Simulation summary

Calculations on a neutral P-on-Ge antisite defect (P_{Ge}) in Ti₄GeC₂P (space group P6̄m2) (supercell of 32 atoms) with DFT (PBEsol) yield a density of states within about 0.4 eV of the Fermi level of 0.433 states/eV per atom.

Calculations on Ta₂AlC MAX phase (space group P6₃/mmc) with DFT (PBEsol) yield a density of states within about 0.4 eV of the Fermi level of 0.322 states/eV per atom.

Calculations on Y₆AuSe₅ (space group C2/m) with DFT (r2SCAN) yield a density of states within about 0.4 eV of the Fermi level of 0.351 states/eV per atom.

With DFT (r2SCAN), we obtain for Sc₈Bi₃AsTe₄ (space group R3̄m) a density of states within about 0.4 eV of the Fermi level of 0.529 states/eV per atom.